Computed values

Q: What does transition-state theory on ωB97M-V//r2SCAN+rVV10 give for the reaction OH* + aniline → NHPh* + H2O on amorphous Al2O3 with 7.2 OH per nm² (1.11 nm² cell, gas at 10 Pa) (remark: r2SCAN+rVV10 missed its lab check on sticking probabilities; one patch of a glass that a learned potential made; the slab has a lower form)?
A: The log10 of the net rate per site in s⁻¹, ignoring competing reactions (150 °C) is -6.7, the log10 of the net rate per site in s⁻¹, ignoring competing reactions (250 °C) is -3.4, the log10 of the net rate per site in s⁻¹, ignoring competing reactions (350 °C) is -2.8 and the log10 of the net rate per site in s⁻¹, ignoring competing reactions (450 °C) is -2.6.

Q: What does r2SCAN give for substitutional Cr on the Ru sublattice at an anti-phase boundary on (112) in cubic AlRu [Pm$\bar{3}$m] (displacement vector 1/2[11$\bar{1}$], after lateral displacement from the ideal structure) (remark: not checked against measurements)?
A: The segregation energy (on the site nearest the fault plane, negative if bound) is -0.490 eV.

Task: estimate the r2SCAN + Boltzmann transport with a constant mean free path result for potassium graphite (KC$_8$) (r2SCAN-relaxed structure, a < b < c) (remark: not checked against measurements).
Answer: transverse orbital magnetoresistance Δρ/ρ (averaged over three axes, with field times mean free path at 100 T nm) 2.1 %, transverse orbital magnetoresistance Δρ/ρ (averaged over three axes, with field times mean free path at 1000 T nm) 62 %, longitudinal orbital magnetoresistance Δρ/ρ (averaged over three axes, with field times mean free path at 100 T nm) 1.2 % and longitudinal orbital magnetoresistance Δρ/ρ (averaged over three axes, with field times mean free path at 1000 T nm) 24 %

Task: estimate the harmonic transition-state theory on r2SCAN+rVV10//rev-vdW-DF2 result for the reaction Hf(N(CH3)2)2(NH2)* → Hf(N(CH3)2)2* + NH2* on Hf/N-terminated HfN(100) (remark: the same calculation in rev-vdW-DF2 missed its lab check on barriers; the program warned about an electronic state).
Answer: log10 of the forward rate constant in s⁻¹ (200 °C) 4.1, log10 of the forward rate constant in s⁻¹ (300 °C) 5.8, log10 of the forward rate constant in s⁻¹ (400 °C) 6.9 and log10 of the backward rate constant in s⁻¹ (300 °C, per site at unit coverages) 8.3